Formula & Space group & Case & Functional & Remark & Result \\
\hline
Al3Sc & Pm-3m & randomly placed Ar atoms on Sc sites, 2.9 per 100 lattice sites, or 12% of the Sc sites & r2SCAN on PBEsol geometries & - & rough proportion of the projected density of states (PDOS) at the Fermi energy due to scandium 67 %; rough proportion of the projected density of states (PDOS) at the Fermi energy due to aluminum 32 %; rough proportion of the projected density of states (PDOS) at the Fermi energy due to argon 1 % \\
Mo & No. 229 & Br randomly substituted for Mo, 3.0 defects per 100 lattice sites & r2SCAN on PBEsol geometries & - & rough proportion of the projected density of states (PDOS) at the Fermi energy due to molybdenum 99 %; rough proportion of the projected density of states (PDOS) at the Fermi energy due to bromine 1 % \\
LuSi & No. 63 & anti-site disordering, chemical long-range order 0.75 on a scale from 0 for random to 1 for ordered & r2SCAN on PBEsol geometries & the lattice partly rebuilt itself on relaxing; a cell changed shape, which a film might not allow; not fully relaxed & rough proportion of the projected density of states (PDOS) at the Fermi energy due to lutetium 86 %; rough proportion of the projected density of states (PDOS) at the Fermi energy due to silicon 14 % \\
Cu & Fm-3m & randomly placed Pd atoms on Cu sites, 25.0 per 100 lattice sites & r2SCAN on PBEsol geometries & - & rough proportion of the projected density of states (PDOS) at the Fermi energy due to copper 58 %; rough proportion of the projected density of states (PDOS) at the Fermi energy due to palladium 42 % \\
AlNi & No. 221 & Nb randomly substituted for Al, 12% Al-site defects, equivalent to 6.1 in every 100 lattice sites, spins initialized ferromagnetically & PBEsol & - & rough proportion of the projected density of states (PDOS) at the Fermi energy due to nickel 76 %; rough proportion of the projected density of states (PDOS) at the Fermi energy due to aluminum 5 %; rough proportion of the projected density of states (PDOS) at the Fermi energy due to niobium 19 % \\
Si$_2$Ti & No. 63 & randomly distributed O interstitials, 12.1 per 100 lattice sites, begun on the site that a later DFT search found & r2SCAN on PBEsol geometries & - & rough proportion of the projected density of states (PDOS) at the Fermi energy due to titanium 79 %; rough proportion of the projected density of states (PDOS) at the Fermi energy due to silicon 18 %; rough proportion of the projected density of states (PDOS) at the Fermi energy due to oxygen 3 % \\